DFT results

Q: What does HISS give for the (110) surface of Co3Al2Si (space group P4/mmm) (5.9 Å film)?
A: The net magnetic moment is 0.66 μB per atom.

Q: What does PBEsol give for the (110) facet of ordered Ta$_{0.2}$Nb$_{0.8}$Mo (space group P4/mmm) (film 6.8 angstroms in thickness)?
A: The work function is 4.66 eV.

Q: What does r2SCAN give for the point defect $\mathrm{Au_{Pb}}$ in B1 lead monosulfide (1 in every 16 substituted)?
A: The calculated widest gap near the Fermi level is 0.723 eV and the calculated gap between filled and empty levels is 0.000 eV.
Experimentally, undoped PbS (Fm-3m) has a band gap of 0.41 eV (direct).

Q: What does r2SCAN give for the point defect $\mathrm{Zn_{Al}}$ (site 3 of 4) in GaAl$_{2}$N$_{2}$As (space group P3m1) (1 in every 16 substituted)?
A: The lattice constant a is 3.369 Å, the lattice constant c is 17.02 Å, the mean distance from the doped site to its 4 nearest neighbours is 2.098 Å and the change in volume per atom is 0.105 %.

Task: estimate the r2SCAN result for Pd$_{8}$Zn$_{2}$Se (space group P4/mmm).
Answer: density of states within about 0.4 eV of the Fermi level 0.629 states/eV per atom

Q: What does r2SCAN give for the (110) surface of MnFe2CoNi2 (space group P4mm) (6.9 Å film)?
A: The work function is 4.51 eV.

Q: What does HSE06 give for the neutral point defect $\mathrm{Fe_{i}}$ in SiO$_{2}$ (silicon(IV) oxide) (space group P1) (48-site supercell)?
A: The largest shift of a host atom is 0.058 Å.

Q: What does HSE06 give for Si3CGe2 (space group C2221)?
A: The calculated widest gap near the Fermi level is 0.900 eV and the calculated gap between filled and empty levels is 0.900 eV.

Task: estimate the r2SCAN result for the neutral point defect $\mathrm{Cd_{Po}}$ in CdPo (cadmium polonide) (space group F-43m) (Cd-rich limit, 32-atom supercell).
Answer: formation energy 2.22 eV

Q: What does HISS give for a (100)-oriented film of Ru$_{4}$Ni$_{3}$ (approx. thickness: 8 Å, orientation: {221} (parent cubic basis))?
A: The calculated band gap is 0.00 eV.

Q: What does r2SCAN give for the (11-20) facet of HfCuZn (space group P-6m2) (film 12.8 angstroms in thickness)?
A: The density of states within about 0.2 eV of the Fermi level is 0.795 states/eV per atom.

Q: What does HISS give for the (100) facet of ordered InP$_{0.5}$As$_{0.5}$ (space group Pmn2$_{1}$) (film 6.3 angstroms in thickness)?
A: The calculated smallest direct gap is 1.323 eV.